First-principles data

r2SCAN+U gives Co4Na10O9 (P-1, #2) an electron effective mass of 0.66 electron masses.

DFT-r2SCAN gives TaGaF6 (Fm-3m, #225) an electron effective mass of 9.80 electron masses.